Simulation summary

r2SCAN meta-GGA run on AgAlS2 (P3m1), C substituting for S (4-fold site), 1 in 18 finished: lattice parameter along the a axis = 3.500 Å, c = 6.858 Å, average distance from the dopant site to its 4 nearest neighbors = 2.107 Å, ΔV_atom/V_atom = -0.876 %